I1 Sc1 Te1 (Pmmn), two-dimensional (2D) nanosheet, 2-layer slab by HSE06+D3 => cleaving energy 0.17 J/m²
K3Cu2O4 (Cmcm), neutral K vacancy (6-fold site), 36-atom cell by HSE06 (remark: doubtful) => calculated maximum gap around the Fermi energy 1.913 eV
Cs1 Cu1 F3 (101) (P4/mbm), 11.7 Å thick by vdW-DF-cx (remark: doubtful: it includes the strain energy of another functional's geometry) => E_surf 0.57 J/m²
Fe1 Ge2 Mn1 Y1 (I-4m2) by PBEsol => volume per atom 15.8 Å³/atom
Al1 As3 In2 (010) (Imm2), 18.9 Å thick by HSE06@PBE => conduction band minimum below the vacuum level 3.93 eV
TiNb2Ga4 (I4/mmm), Hf substituting for Ti, 1 in 4 by r2SCAN => substitution energy E_sub -0.55 eV
Mg1 N4 W1 Zn2 (100) (I-42m), 11.7 Å thick by r2SCAN => conduction band minimum below the vacuum level 5.28 eV
Ge2 O8 Ta1 Y1 (I-4m2), neutral Ge monovacancy (VGe) (site 2 of 2), 36 atoms per supercell, pure elements as reference by r2SCAN (remark: doubtful: two programs disagree under PBEsol) => formation energy 7.59 eV
S3 Ti1 (P2_1/m), Co incorporated on the Ti sublattice (CoTi), substitution level 1/8 by r2SCAN+rVV10 => M_tot per cell 1 μ_B, largest on-site spin moment 1.165 μ_B
Mg3Cd2ZnSe6 (P3m1), neutral Cd vacancy (site 2 of 2), 48-atom cell by r2SCAN (remark: doubtful: the moment doesn't fit the electron count, so bands are partly filled on this k-mesh) => M_tot per cell 0.982 μ_B, largest on-site spin moment 0.240 μ_B
Pt1 Si3 Y2 (P6/mmm), Ni incorporated on the Pt sublattice (NiPt), substitution level 1/4 by LDA => mean density of states in a window of roughly ±0.4 eV centred on EF 0.355 states/eV per atom
ordered Ge0.25Si0.75 (Pm), Bi incorporated on the Ge sublattice (BiGe) (next to 3 Ge and 1 Si), substitution level 1/8 by SevenNet-l3i5 (machine-learned potential) => substitution energy E_sub 1.31 eV
Hf1 N2 O1 Zr1 (100) (I4mm), 8.0 Å thick by MACE-MPA-0 (machine-learned potential) => E_surf 1.11 J/m²
GaAl3P2As2 (Amm2), neutral As vacancy, 32-atom cell, from the pure elements by SOGGA (remark: doubtful: it includes the strain energy of another functional's geometry) => formation energy 3.59 eV
NaLi2AgI4 (I-42m), (100) surface, 13.2 Å film by PBEsol => E_vac − E_VBM 5.96 eV
N3 Y1 Zr2 (I4/mmm), P incorporated on the N sublattice (PN) (next to 1 Y and 5 Zr), substitution level 1/15 by PBEsol => substitution energy E_sub 2.50 eV
ordered Zr1.25Ti0.75O (Cm) by r2SCAN => mean density of states in a window of roughly ±0.4 eV centred on EF 0.374 states/eV per atom, formation energy referenced to the P-3m1 phases of Ti2O and Zr2O 57.71 meV per atom
Ca1 La4 Zn5 (101) (P4/mmm), 10.8 Å thick by HSE06 (remark: doubtful) => mean density of states in a window of roughly ±0.2 eV centred on EF 0.708 states/eV per atom
ordered Ga0.5Al1.5NP (Cm) by PBEsol => θD from elastic constants 565.2 K
Pt3 V2 (I4/mmm), neutral C interstitial (C_i), 25-site supercell by MS-B86bl => mean density of states in a window of roughly ±0.4 eV centred on EF 0.742 states/eV per atom
CdHg4SeTe4 (Imm2), (010) surface, 6.8 Å film by LDA (remark: doubtful: it includes the strain energy of another functional's geometry) => E_surf 0.29 J/m²
In1 Ir1 Y4 (F-43m), Ag incorporated on the Ir sublattice (AgIr), substitution level 1/4 by PBEsol => mean density of states in a window of roughly ±0.4 eV centred on EF 0.890 states/eV per atom
Ag2 Pd9 Pt1 (P4/mmm), Mg incorporated on the Ag sublattice (MgAg), substitution level 1/4 by PBEsol => mean density of states in a window of roughly ±0.4 eV centred on EF 1.270 states/eV per atom
Al2 Cr3 Mo1 V6 (I4mm) by r2SCAN => density ρ 6.387 g/cm3, average nearest-neighbor distance ⟨dNN⟩ 2.531 angstrom, lattice parameter a 4.256 angstrom, unit-cell edge length c 17.56 angstrom, average distance d_avg from Cr to the 8 nearest atoms 2.540 angstrom, average distance d_avg from Mo to the 8 nearest atoms 2.558 angstrom
Sr2YRh4Sb3 (P-4m2) by MS-PBEl (remark: doubtful: the average over energy may be far from the value at the Fermi level itself, and can even change the other way) => mean density of states in a window of roughly ±0.4 eV centred on EF 0.641 states/eV per atom
Cd4HgS3Te2 (Cm) by r2SCAN => lattice parameter a 14.43 angstrom, b 4.360 angstrom, unit-cell edge length c 10.63 angstrom
Cu1 Ni2 Te6 (C2/m) by r2SCAN+D3(BJ) => mean density of states in a window of roughly ±0.4 eV centred on EF 0.540 states/eV per atom
Li2 S1 (Pnma), neutral Li monovacancy (VLi) (4-fold site), 48-atom cell, Li-rich growth conditions by PBEsol => formation energy 3.14 eV
ordered BeSiAs1.5P0.5 (Pm) by PBEsol (remark: doubtful) => electron effective mass m* 0.31 m0
Hf5 Ni1 Ru4 (P4/mmm) by r2SCAN => volume per atom 16.6 Å³/atom
Ce1 O4 Sr2 (100) (Pbam), 15.2 Å thick by PBEsol => calculated smallest direct gap 2.092 eV
In1 Nb6 Ru1 (Pm-3), neutral Ru monovacancy (VRu), 32-site supercell by PBEsol => mean density of states in a window of roughly ±0.4 eV centred on EF 0.916 states/eV per atom